Computed values

Crystal; Space group; System; Theory; Remark; Result; measured
ordered Sc0.5Al0.5N; P4/mmm; on the lattice of ScGaN2; PBE; without LO-TO splitting; highest optical phonon frequency at Γ 562 1/cm; -
Nb2Se8I; I422; -; PBE; -; formation enthalpy -0.60 eV per atom; -
tetrataenite (NiFe); -; +3% uniaxial strain along [001]; PBEsol; -; "a-axis length 2.446 angstrom; length of lattice vector c 3.630 angstrom; theoretical density 8.760 g/cm³; mean NN distance 2.446 angstrom; distance from nickel to the closest atom in its first coordination shell 2.446 angstrom; maximum distance from Ni to its first-shell neighbors 2.507 angstrom"; unstrained NiFe (tetrataenite, P4/mmm): a = 2.533, c = 3.582 Å (X-ray diffraction), density = 8.275 g/cm³ (calculated from cell)
HfSSe; -; atomically thin sheet, +2.4% biaxial strain in its plane; r²SCAN; -; "strain energy per atom 12.94 meV/atom; mean normal membrane stress (tension positive) 2.148 N/m"; -
Sr3SiS; P3m1; at 2 GPa; WC; -; calculated bandgap energy 0.53 eV; -
MgAu2PbSn2; R3m; -; PBEsol; -; DOS near E_F (about ±0.2 eV) 0.418 states/eV per atom; -
Ga3PAsSb; P3m1; -; PBE; doubtful; DOS near E_F (about ±0.2 eV) 0.028 states/eV per atom; -
TbCr2Fe10; Immm; -; PBE; -; cell volume per atom 12.6 Å³ per atom; -
AlB5P6; Amm2; -; PET-OMAD-S (machine-learned potential); doubtful: it includes the strain energy of another functional's geometry; formation enthalpy 0.16 eV per atom; -
CoNiCu2; P4mm; -; PBE; -; "DOS near E_F (about ±0.2 eV) 0.711 states/eV per atom; spin polarisation near the Fermi level -52.84 %; largest on-site spin moment 1.629 μ_B"; -
ordered Cd0.75Zn0.25Se; Cm; -; GLLB-SC; -; electron effective mass 0.10 m0; -
LaTiSO6; P312; -; MACE-MPA-0 (machine-learned potential); -; "shear modulus (VRH average) 56.99 GPa; VRH-averaged elastic modulus E 151.8 GPa; elastic stiffness c11 230.3 GPa; elastic stiffness c12 106.8 GPa; elastic stiffness c13 104.1 GPa; elastic stiffness c33 262.3 GPa"; -
Al2PAs; R3m; -1.5% uniaxial strain along [0001]; PBE; -; mean transverse strain ε_trans 0.319 %; -
B4Ge; R-3m; -; LDA; doubtful; DOS near E_F (about ±0.4 eV) 0.046 states/eV per atom; -
MgCdHgS3; P3m1; -; PBEsol; -; "shear modulus (VRH average) 16.72 GPa; VRH-averaged elastic modulus E 45.87 GPa; elastic stiffness c11 88.74 GPa; elastic stiffness c12 49.16 GPa; elastic stiffness c13 42.07 GPa"; -
CrHfF6; Fm-3m; -; PBEsol; -; "DOS near E_F (about ±0.2 eV) 0.540 states/eV per atom; spin polarisation near the Fermi level 100 %; largest on-site spin moment 3.499 μ_B"; -
ordered Hf0.5Zr0.5CO4; I-4m2; at 1.5 GPa; PBEsol; -; cell volume per atom 9.2 Å³ per atom; -
Ba2TiSnO6; P4/mmm; -0.8% biaxial strain in the (100) plane; rigid-ion Morse (force field); -; "strain energy per atom 1.445 meV/atom; mean biaxial stress (tension positive) -2.185 GPa"; -
Hf3TaN4; R-3m; -; vdW-DF-cx; -; formation enthalpy -1.93 eV per atom; -
SrSi6N8; Imm2; +3% shear strain between [001] and [100]; PBEsol; -; "mean NN distance 1.776 angstrom; distance from nitrogen to the closest atom in its first coordination shell 1.679 angstrom; maximum distance from N to its first-shell neighbors 1.774 angstrom"; -
HfO2; P42/nmc; +0.8% biaxial strain in the (001) plane; PBE; -; "strain energy per atom 2.389 meV/atom; mean biaxial stress (tension positive) 4.435 GPa"; -
ordered In0.25Ga0.25Al0.5Sb; P1; Cm order with 54% unlike pairs; HSE06; doubtful: it includes the strain energy of another functional's geometry; energy measured from that of the Cm ordering with an unlike-pair fraction of 46% 1.215 meV/atom; -
Nb3Te4; P6_3/m; +1% biaxial strain in the (0001) plane; PBE; -; strain along the (0001) plane normal -0.742 %; -
GaTaCGe; P3m1; at 1.5 GPa; PBEsol; -; cell volume per atom 15.6 Å³ per atom; -
Ca2MgH4Bi2O10; P-1; -; MACE-MPA-0 (machine-learned potential); -; bulk modulus B 54 GPa; -
Ta2NbC3; Immm; -; SevenNet-0 (machine-learned potential); -; bulk modulus B 307 GPa; -
V3Al2N; P4_132; -; PET-OMat-S (machine-learned potential); -; bulk modulus B 186 GPa; -
Sr2MnAlO6; P4/mmm; on the lattice of Sr2MnFeO6; revPBE; -; total magnetic moment per atom 0.24 μB/atom; -
LiTaO3; R-3c; +3% biaxial strain in the (0001) plane; PET-OMat-S+D3(BJ) (machine-learned potential); -; "strain energy per atom 15.57 meV/atom; mean biaxial stress (tension positive) 7.377 GPa"; -
PbMg3S2Se2; Cmmm; -; r²SCAN+D3(BJ); -; cell volume per atom 21.1 Å³ per atom; -
NbVO4; P-6m2; -; LDA; -; "DOS near E_F (about ±0.2 eV) 0.753 states/eV per atom; largest on-site spin moment 0.120 μ_B"; -
FeCoNi2B2; Fmm2; -; MACE-MPA-0 (machine-learned potential); -; lowest zone-centre optic mode frequency (negative when imaginary) 113.1 1/cm; -